Computed values

amorphous SiO2 with 4.1 OH per nm², reaction O-[C4H12NSi]* + Hf(MeCp)2Me2 → O-Hf(MeCp)2Me* + [C4H12NSi]Me (Hf(MeCp)2Me2 = dimethylbis(methylcyclopentadienyl)hafnium) at a full inhibitor layer of bis(dimethylamino)dimethylsilane (bound by SiMe2(NMe2)2 + H* → SiC4H12N* + C2H7N; 2.1 per nm²), 1.45 nm² cell, gas at 10 Pa by transition-state theory on ωB97M-V//r2SCAN+rVV10 (remark: not checked against measurements; a higher saddle may lie on the way; from a constrained structure, not a true saddle; one patch of a glass that a learned potential made; the slab has a lower form; with estimated vibrations) → log10 of the net rate per site in s⁻¹ at 150 °C, ignoring competing reactions -25.4, log10 of the net rate per site in s⁻¹ at 250 °C, ignoring competing reactions -21.1, log10 of the net rate per site in s⁻¹ at 350 °C, ignoring competing reactions -18.2